Computed values

According to r2SCAN-D4//PBE0-D3(BJ), the gas-phase reaction BH2(OEt) → BH3 + MeCHO (remark: not checked against measurements) has a ΔH_298K for the reaction of 221.0 kJ mol⁻¹.